DFT results

| Compound | Symmetry | Theory | Result |
|---|---|---|---|
| PtS2 | R-3m | r²SCAN+rVV10 | distance between the nearest platinum and sulfur atoms 2.39 Å |
| Sc3IrC4 | C2/m | DFT (r2SCAN) | nearest-neighbour C–C distance 1.44 Å; distance between the nearest iridium and carbon atoms 2.17 Å; distance between the nearest scandium and carbon atoms 2.33 Å |
| CrAs2 | C2/m | DFT (r2SCAN) | nearest-neighbour As–As distance 2.43 Å; distance between the nearest chromium and arsenic atoms 2.51 Å |
| GaAlN2 | P3m1 | DFT (r2SCAN) | distance between the nearest aluminum and nitrogen atoms 1.89 Å; distance between the nearest gallium and nitrogen atoms 1.93 Å |
| KFeH4P4O14 | P-1 | r²SCAN+U+rVV10 | distance between the nearest hydrogen and oxygen atoms 1.01 Å; distance between the nearest phosphorus and oxygen atoms 1.50 Å; distance between the nearest iron and oxygen atoms 1.99 Å; distance between the nearest potassium and oxygen atoms 2.68 Å |
| Ag2CuF6 | P21/c | DFT (r2SCAN) | distance between the nearest copper and fluorine atoms 1.88 Å; distance between the nearest silver and fluorine atoms 2.12 Å |
| Lu2O3 | R-3c | DFT (r2SCAN) | distance between the nearest lutetium and oxygen atoms 2.18 Å |
| Ti3O5F | P-1 | r²SCAN+U | distance between the nearest titanium and oxygen atoms 1.81 Å; distance between the nearest titanium and fluorine atoms 2.05 Å |
| ScLuO3 | Pnma | DFT (r2SCAN) | distance between the nearest scandium and oxygen atoms 2.07 Å; distance between the nearest lutetium and oxygen atoms 2.17 Å |
| YSAG (Al3Sc2Y3O12) | - | DFT (r2SCAN) | distance between the nearest aluminum and oxygen atoms 1.77 Å; distance between the nearest scandium and oxygen atoms 2.09 Å; distance between the nearest yttrium and oxygen atoms 2.35 Å |
| RbBe2BO3F2 | R32 | DFT (r2SCAN) | distance between the nearest boron and oxygen atoms 1.37 Å; distance between the nearest beryllium and fluorine atoms 1.53 Å; distance between the nearest rubidium and fluorine atoms 2.83 Å |
| HgTl2GeTe4 | I-42m | r²SCAN+rVV10 | distance between the nearest germanium and tellurium atoms 2.62 Å; distance between the nearest mercury and tellurium atoms 2.87 Å; distance between the nearest thallium and tellurium atoms 3.49 Å |
| W2MnLa2Ba2O12 | R-3m | r²SCAN+U | distance between the nearest tungsten and oxygen atoms 1.85 Å; distance between the nearest manganese and oxygen atoms 2.09 Å; distance between the nearest lanthanum and oxygen atoms 2.61 Å; distance between the nearest barium and oxygen atoms 2.79 Å |
| Ga2CrS4 | P-1 | r²SCAN+rVV10 | distance between the nearest gallium and sulfur atoms 2.21 Å; distance between the nearest chromium and sulfur atoms 2.43 Å |
| InTlS2 | R-3m | DFT (r2SCAN) | distance between the nearest indium and sulfur atoms 2.66 Å; distance between the nearest thallium and sulfur atoms 3.21 Å |
| CaTeO4 | Pbcn | DFT (r2SCAN) | distance between the nearest tellurium and oxygen atoms 1.85 Å; distance between the nearest calcium and oxygen atoms 2.35 Å |